Simulation summary

| crystal | case | functional | remark | energy of the equally strained crystal that it was cut from relative to the bulk monoclinic (P21/c) phase without strain [meV per cation] |
|---|---|---|---|---|
| a free-standing (112) film of 8 cation layers cut from tetragonal (P42/nmc) HfO2 | indexed on a 3.6 × 3.6 × 5.2 Å cell, at -3% biaxial strain, bare | r2SCAN on r2SCAN+rVV10 geometries | not checked against measurements | 219.3 |
| freestanding Hf0.5Zr0.5O2 membrane with (100) faces and 6 cation layers, derived from the antipolar orthorhombic Pbca polymorph | indexed on a 10.0 × 5.2 × 5.1 Å cell, Hf and Zr in alternate planes, at -3% biaxial strain, bare | r2SCAN on r2SCAN+rVV10 geometries | not checked against measurements | 136.5 |
| a free-standing (110) film of 6 cation layers cut from tetragonal (P42/nmc) ZrO2 | indexed on a 3.6 × 3.6 × 5.2 Å cell, at +3% biaxial strain, bare, held to its symmetry | r2SCAN+rVV10 | not checked against measurements | 132.1 |